β-Si3N4(0001) slab terminated by 6.0 NH2 and 6.0 NH per square nanometer of surface, surface N atom (bonded to Si, and to W of the adsorbate; accepting an H bond from N; level with the adsorbate-free surface's top heavy atom) beside the adsorbed product of the step N-WF5* + NH3 → N-WF4(NH2)* + HF (earlier: WF6 binds at N-H and loses F as HF), coverage 0.67 per nm² | r2SCAN ΔSCF on r2SCAN+rVV10 geometries (remark: its lab check passed, but had no case like this; the product may have lower forms) | N 1s binding energy (referenced to the vacuum level of the adsorbate-free surface, calibrated to one measured line) 400.56 eV | ΔEB(N 1s) relative to the substrate line 0.14 eV | initial-state contribution to the substrate-referenced nitrogen 1s binding-energy shift 0.38 eV | final-state contribution to the N 1s core-level shift relative to the substrate peak -0.24 eV
In-Ga-Zn oxide (amorphous, 2:1:2 metal atomic ratio), O atom (bonded to 3 In and 1 Zn; 3.96 Å from the defect) at an O vacancy (charge +2; the missing O was bonded to 1 Ga and 3 Zn; nearest metals Ga at 2.1 Å, Zn at 2.2 Å, Zn at 2.3 Å, Zn at 2.7 Å and Zn at 3.2 Å) | DFT (r2SCAN) (remark: not checked against measurements; a learned potential made the glass; includes a lasting rearrangement of the glass; without the cell's charged background, about 0.2 eV higher per unit of positive charge; with the core hole its sign may differ) | ΔEB(O 1s, initial state) with respect to the pristine-film O average -0.29 eV | initial-state O 1s core-level shift (CLS) from the same atom's binding energy in the pristine structure 0.00 eV